First-principles data

| Formula | System | Method | Remark | Result |
|---|---|---|---|---|
| clean (0001) surface of ruthenium | tricarbonyl(trimethylenemethane)ruthenium adsorbed on a full inhibitor layer of pivalic acid (bound by tBuCOOH → C5H9O2* + ½ H2; 3.8 per nm²), less one molecule per cell,, 1.57 nm² supercell | transition-state theory on r²SCAN+rVV10 | not checked against measurements; it binds more strongly between the inhibitors; with estimated vibrations | log10 of the rate constant of molecular desorption in s⁻¹ (150 °C) 12.2 |
| amorphous HfO2 with 6.7 OH per nm² | (cyclopentadienyl)tris(dimethylamido)hafnium adsorbed on a full inhibitor layer of aniline (bound by aniline + OH* → C6H6N* + H2O; 4.2 per nm²), less one molecule per cell,, 1.19 nm² cell | transition-state theory on rev-vdW-DF2//r²SCAN+rVV10 | not checked against measurements; one patch of a glass that a learned potential made; with estimated vibrations | log10 of the rate constant of molecular desorption in s⁻¹ (150 °C) 11.8 |
| Si(100) (2×1) reconstructed surface with every dimer atom capped by one H | (cyclopentadienyl)tris(dimethylamido)hafnium adsorbed, 1.18 nm² supercell | transition-state theory on optB88-vdW//r²SCAN+rVV10 | not checked against measurements | log10 of the rate constant of molecular desorption in s⁻¹ (150 °C) 9.8; log10 of the rate constant of molecular desorption in s⁻¹ (250 °C) 11.6; log10 of the rate constant of molecular desorption in s⁻¹ (350 °C) 12.7 |
| clean (111) surface of copper | NH3 adsorbed on a full inhibitor layer of acetic acid (bound by AcOH → C2H3O2* + ½ H2; 6.7 per nm²), 1.48 nm² supercell | transition-state theory on r²SCAN+rVV10 | this method missed its lab check on layers' densities and losses; includes a rearrangement of the surface | log10 of the rate constant of molecular desorption in s⁻¹ (150 °C) 12.4 |
| amorphous Al2O3 with 7.2 OH per nm² | tricarbonyl(trimethylenemethane)ruthenium adsorbed on a full inhibitor layer of acetic acid (bound by AcOH + OH* → C2H3O2* + H2O; 5.4 per nm²), 1.11 nm² cell | transition-state theory on HSE06-D3(BJ)//r²SCAN+rVV10 | not checked against measurements; one patch of a glass that a learned potential made; the reference layer relaxed to a lower form; the slab has a lower form; with estimated vibrations | log10 of the rate constant of molecular desorption in s⁻¹ (150 °C) 12.8 |
| amorphous TiO<sub>2</sub> film surface with an areal OH density of 4.1/nm² | tetrakis(dimethylamido)hafnium adsorbed on a full inhibitor layer of 3-hexyne (bound by hexyne + H* → C6H11*; 2.7 per nm²), less one molecule per cell,, 1.46 nm² supercell | transition-state theory on rev-vdW-DF2//r²SCAN+rVV10 | not checked against measurements; it binds more strongly between the inhibitors; one patch of a glass that a learned potential made; rates may be too high at low temperature; with estimated vibrations | log10 of the rate constant of molecular desorption in s⁻¹ (150 °C) 12.1 |
| clean (110) surface of tungsten | tetrakis(dimethylamido)zirconium adsorbed on a full inhibitor layer of butanethiol (bound by BuSH → C4H9* + S* + ½ H2; 2.7 per nm²), 1.48 nm² supercell | transition-state theory on optB88-vdW//r²SCAN+rVV10 | not checked against measurements; with estimated vibrations | log10 of the rate constant of molecular desorption in s⁻¹ (150 °C) 8.8; log10 of the rate constant of molecular desorption in s⁻¹ (250 °C) 10.7; log10 of the rate constant of molecular desorption in s⁻¹ (350 °C) 12.0 |
| amorphous Si<sub>3</sub>N<sub>4</sub> with 4.3×10¹⁴ cm⁻² NH<sub>2</sub> and 4.3×10¹⁴ cm⁻² NH | tricarbonyl(trimethylenemethane)ruthenium adsorbed on a full inhibitor layer of dichlorodimethylsilane (bound by SiMe2Cl2 + H* → SiC2H6Cl* + HCl; 2.6 per nm²), 1.16 nm² supercell | transition-state theory on r²SCAN+rVV10 | not checked against measurements; one patch of a glass that a learned potential made; the slab has a lower form; with estimated vibrations | log10 of the rate constant of molecular desorption in s⁻¹ (150 °C) 12.4 |
| clean TiN(100) surface | tricarbonyl(2,3-dimethylbutadiene)ruthenium adsorbed on a full inhibitor layer of trimethoxy(propyl)silane (bound by Si(nPr)(OMe)3 → SiC5H13O2* + CH3O*; 1.7 per nm²), 1.78 nm² supercell | transition-state theory on optB88-vdW//r²SCAN+rVV10 | not checked against measurements; its electronic state is in doubt; with estimated vibrations | log10 of the rate constant of molecular desorption in s⁻¹ (150 °C) 11.1; log10 of the rate constant of molecular desorption in s⁻¹ (250 °C) 12.5 |
| clean (110) surface of molybdenum | MoO2Cl2 adsorbed on a full inhibitor layer of phenol (bound by phenol → C6H5O* + ½ H2; 2.6 per nm²), 1.54 nm² supercell | transition-state theory on optB88-vdW//r²SCAN+rVV10 | not checked against measurements; with estimated vibrations | log10 of the rate constant of molecular desorption in s⁻¹ (250 °C) 12.7 |
| amorphous SiO<sub>2</sub> film surface with an areal OH density of 4.1/nm² | tricarbonyl(trimethylenemethane)ruthenium adsorbed on a full inhibitor layer of (dimethylamino)trimethylsilane (bound by SiMe3(NMe2) + H* → SiC3H9* + C2H7N; 2.8 per nm²), less one molecule per cell,, 1.45 nm² supercell | transition-state theory on rev-vdW-DF2//r²SCAN+rVV10 | not checked against measurements; one patch of a glass that a learned potential made; the slab has a lower form; with estimated vibrations | log10 of the rate constant of molecular desorption in s⁻¹ (150 °C) 12.6 |
| Cu2O(100) with 5.6 bridging OH per nm² (a model of copper's native oxide) | tricarbonyl(trimethylenemethane)ruthenium adsorbed on a full inhibitor layer of butylphosphonic acid (bound by BuPO3H2 + OH* → PC4H10O3* + H2O; 5.6 per nm²), less one molecule per cell,, 1.43 nm² cell | transition-state theory on rev-vdW-DF2//r²SCAN+rVV10 | not checked against measurements; the reference layer relaxed to a lower form; with estimated vibrations | log10 of the rate constant of molecular desorption in s⁻¹ (150 °C) 12.4 |